First-principles data

| Crystal | Symmetry | Functional | Result |
|---|---|---|---|
| Rh4Mg4Y3 | Immm, no. 71 | r2SCAN | Y 4d PDOS at E_F (states/eV/Y atom) 0.48; Rh 4d PDOS at E_F (states/eV/Rh atom) 0.25 |
| Zn2Rh4VGe | P4/mmm, no. 123 | r2SCAN | V 3d PDOS at E_F (states/eV/V atom) 0.71; Rh 4d PDOS at E_F (states/eV/Rh atom) 0.31; Zn 3d PDOS at E_F (states/eV/Zn atom) 0.004; Ge 4s PDOS at E_F (states/eV/Ge atom) 0.006; Ge 4p PDOS at E_F (states/eV/Ge atom) 0.11 |
| AuFeCaP | P4/nmm, no. 129 | r2SCAN | Ca 3d PDOS at E_F (states/eV/Ca atom) 0.28; Fe 3d PDOS at E_F (states/eV/Fe atom) 0.62; Au 5d PDOS at E_F (states/eV/Au atom) 0.049; P 3p PDOS at E_F (states/eV/P atom) 0.12 |
| Nb2TiC2 | C2/c, no. 15 | r2SCAN | Ti 3d PDOS at E_F (states/eV/Ti atom) 0.92; Nb 4d PDOS at E_F (states/eV/Nb atom) 1.01; C 2p PDOS at E_F (states/eV/C atom) 0.10 |